| Crystal | Space group | System | Functional | Result |
|---|---|---|---|---|
| Y$_{2}$H$_{2}$BrI$_{3}$ | P$\bar{3}$m1 | P$\bar{3}$m1 chemical order, 5% hetero-pairs | rev-vdW-DF2 | formation energy per atom -1.6 eV per atom |
| C3Si3N8 | P-6 | - | DFT-r2SCAN | second-order elastic constant C$_{33}$ 601.1 GPa; second-order elastic constant C$_{44}$ 141.9 GPa; Poisson's ratio (Voigt–Reuss–Hill average) 0.245; H$_{V}$ (empirical estimate) 26.70 GPa; longitudinal wave speed c$_{L}$ in a polycrystal 12.48 km s⁻¹; speed of sound (shear waves, polycrystal) 7.251 km s⁻¹ |